We ran r²SCAN+U on the (0 1 0) surface plane of Na2Ni(SO4)2·4H2O (P2_1/c, monoclinic) (O termination above O, S (out of SO), OH, O (out of SO), H, OH and Na, from the bulk band edges) and found that its electron affinity is 4.45 eV.
We ran HSE06 on the (10-13) surface plane of ZnSbAsO6 (P-31c, trigonal) (a half layer of O termination above SbO2, Zn, SbO2, 2 O and O, from the bulk band edges) and found that its electron affinity is 5.17 eV.
We ran HSE06 on the (1 0 0) surface plane of zinc monoarsenide (Pbca, orthorhombic) (As termination above Zn, from the bulk band edges) and found that its electron affinity is 4.29 eV.
We ran HSE06 on the (1 0 0) surface plane of Bi6MgNb3O18 (P1, triclinic) (O termination above Bi, from the bulk band edges) and found that its electron affinity is 5.31 eV.
When the (0 0 1) surface plane of Sr3Fe2WO9 (C2/m, monoclinic) (a half layer of Fe2O2 termination above O, from the bulk band edges) is calculated with r²SCAN+U, the electron affinity is 3.16 eV.
We ran HSE06 on the (1 0 0) surface plane of Na3GaB4O9 (P2_1/m, monoclinic) (Na termination above 2 O, from the bulk band edges) and found that its electron affinity is 0.15 eV.
We ran r2SCAN on the (0 1 0) surface plane of YAsP4 (P2_1/m, monoclinic) (YAs termination above P, from the bulk band edges) and found that its electron affinity is 4.20 eV.
When the (1 0 0) surface plane of Sr3P4 (Fdd2, orthorhombic) (P termination above P and 3 Sr, from the bulk band edges) is calculated with HSE06, the electron affinity is 2.37 eV.
We ran HSE06 on the (0 0 1) surface plane of ordered CaSe0.8S0.2 (Immm, orthorhombic) (a half layer of CaSe termination above CaSe and CaS, from the bulk band edges) and found that its electron affinity is 2.28 eV.
We ran HSE06 on the (10-12) surface plane of BaTiV2O8 (P-3m1, trigonal) (O termination above O, from the bulk band edges) and found that its electron affinity is 4.64 eV.
We ran r²SCAN+U on the (1 0 0) surface plane of BaVAs2O8 (P2_1/c, monoclinic) (O termination above O, O and BaAs, from the bulk band edges) and found that its electron affinity is 4.53 eV.
We ran r2SCAN on the (1 0 0) surface plane of KAuS5 (Ibam, orthorhombic) (4 S termination above S, from the bulk band edges) and found that its electron affinity is 3.92 eV.
When the (1 1 0) surface plane of silica (Cc, monoclinic) (O termination above SiO, from the bulk band edges) is calculated with r2SCAN, the electron affinity is 3.58 eV. Experimentally, SiO2 (amorphous) has an electron affinity of 0.9 eV (298 K).
We ran r2SCAN on the (1 0 2) surface plane of lanthanum silver oxysulfide (P4/nmm, tetragonal) (AgO termination above S, from the bulk band edges) and found that its electron affinity is 3.01 eV.
When the (1 0 0) surface plane of suredaite (PbSnS3) (Pb termination above S (out of SnS), S, Sn (out of SnS), S, Pb and S, from the bulk band edges) is calculated with HSE06, the electron affinity is 2.95 eV.
When the (0 0 1) surface plane of calcium metaniobate (C2/m, monoclinic) (a half layer of Ca termination above O, from the bulk band edges) is calculated with r2SCAN, the electron affinity is 1.41 eV.
When the (1 0 0) surface plane of RuSeS (P2_13, cubic) (SeS termination above Ru, from the bulk band edges) is calculated with r2SCAN, the electron affinity is 4.73 eV.
When the (1 0 0) surface plane of C8H16FeN4Na2O4S2 (P2_1/c, monoclinic) (H0.5O0.5 (out of HON) termination above 0.5 H (out of 2 H), a half layer of Na, 1.5 H (out of 2 H), H0.5O0.5N (out of HON) and H, from the bulk band edges) is calculated with HSE06, the electron affinity is 0.90 eV.
When the (0001) surface plane of lithium hexafluorozirconate (P-31m, trigonal) (a half layer of Li termination above 3 F, from the bulk band edges) is calculated with HSE06, the electron affinity is 0.46 eV.
We ran HSE06 on the (1 0 0) surface plane of BaSr2TiO5 (Immm, orthorhombic) (BaSr2TiO5 termination above BaSr2TiO5, from the bulk band edges) and found that its electron affinity is 0.30 eV.
When the (1 0 0) surface plane of KSb4F13 (I-4, tetragonal) (F termination above F, Sb and F, from the bulk band edges) is calculated with r2SCAN, the electron affinity is 2.83 eV.
We ran HSE06 on the (1 0 0) surface plane of ordered Mg0.75Hg0.25Se (Pmn2_1, orthorhombic) (MgHgSe2 termination above Mg2Se2, from the bulk band edges) and found that its electron affinity is 4.11 eV.
When the (0 0 1) surface plane of Cu2Al2Te3S (C2, monoclinic) (Cu termination above Te, from the bulk band edges) is calculated with HSE06, the electron affinity is 3.34 eV.
When the (10-10) surface plane of SrAs2O6 (P6_3/mcm, hexagonal) (2 O termination above As, from the bulk band edges) is calculated with HSE06, the electron affinity is 4.39 eV.
We ran HSE06 on the (0 0 1) surface plane of LiLa2HO3 (Immm, orthorhombic) (O termination above La, from the bulk band edges) and found that its electron affinity is 1.62 eV.
When the (2 0 1) surface plane of strontium hexafluorozirconate (Cmme, orthorhombic) (2 F termination above 2 F and 2 F, from the bulk band edges) is calculated with r2SCAN, the electron affinity is 2.16 eV.
When the (1 0 0) surface plane of cadmium germanium nitride (Pna2_1, orthorhombic) (N termination above CdGe, from the bulk band edges) is calculated with HSE06, the electron affinity is 4.12 eV.
When the (110) surface of ZrGeO4 (I41/amd) (ending in 2 O over ZrGe, from the bulk band edges) is calculated with r2SCAN, the electron affinity is 3.26 eV.
We ran HSE06 on the (2 0 -1) surface plane of InGeS3 (C2/m, monoclinic) (S termination above InS, from the bulk band edges) and found that its electron affinity is 4.56 eV.
We ran r2SCAN on the (1 0 0) surface plane of lithium tetrachlorogallate (P2_1/c, monoclinic) (Cl termination above Li, from the bulk band edges) and found that its electron affinity is 3.00 eV.
We ran r²SCAN+U on the (110) surface of LiCaUF8 (I-4) (ending in F over Ca, from the bulk band edges) and found that its electron affinity is 6.06 eV.
When the (1 0 1) surface plane of sodium bis(oxalato)borate (Cmcm, orthorhombic) (2 O termination above 2 O and 2 C, from the bulk band edges) is calculated with r2SCAN, the electron affinity is 4.09 eV.